First-principles data

According to r2SCAN+rVV10, the etch step *RuO + *O → RuO2(g) (the Ru is an adatom, and takes O from the terrace) on Ru(0001) with 8.9 O per nm² on its terrace (1.01 nm² cell) has a r(Ru-O) at the TS, bond formed of 2.53 angstrom, a Ru–O separation at the saddle point (shortest of 3 bonds broken in the reaction) of 1.97 angstrom, a length of the longest of 3 scissile Ru-O bonds in the transition-state geometry of 2.34 angstrom and a ν_imag of the transition state (lower bound) of 295 cm⁻¹.

At the r2SCAN+rVV10 level, the reaction Ru(tmm)(CO)3 → Ru(tmm)(CO)2* + CO (Ru(tmm)(CO)3 = tricarbonyl(trimethylenemethane)ruthenium) on amorphous InGaZnO4 surface bearing 6.9 OH groups per nm² (lateral cell area: 1.16 nm²) (remark: one patch of a glass that a learned potential made; the slab has a lower form) shows a d_TS(Ru–O) of the bond formed in the reaction of 2.67 angstrom, a d_TS(Ru–C) of the bond cleaved in the reaction of 2.73 angstrom and a lower bound on ν_imag of the transition state of 165 cm⁻¹.

According to r2SCAN+rVV10, the reaction Ru(dmbd)(CO)3 → Ru(dmbd)(CO)2* + CO (Ru(dmbd)(CO)3 = tricarbonyl(2,3-dimethylbutadiene)ruthenium) on W native oxide, modeled as a-WO3 with 4.1 OH/nm² (lateral cell area: 1.46 nm²) (remark: one patch of a glass that a learned potential made) has a d_TS(Ru–O) of the bond formed in the reaction of 2.45 angstrom, a d_TS(Ru–C) of the bond cleaved in the reaction of 2.63 angstrom and a lower bound on ν_imag of the transition state of 86 cm⁻¹.

According to r2SCAN+rVV10, the reaction Ru(dmbd)(CO)3 → Ru(dmbd)(CO)2* + CO (Ru(dmbd)(CO)3 = tricarbonyl(2,3-dimethylbutadiene)ruthenium) on w-CoO(0001) with a bridging OH density of 5.7 × 10¹⁴ cm⁻² (Co native oxide model) (lateral cell area: 1.40 nm²) has a d_TS(Ru–O) of the bond formed in the reaction of 2.53 angstrom, a d_TS(Ru–C) of the bond cleaved in the reaction of 2.31 angstrom, a lower bound on ν_imag of the transition state of 46 cm⁻¹ and a zero-point energy correction to the transition-state energy relative to the separated reactants of -0.01 eV.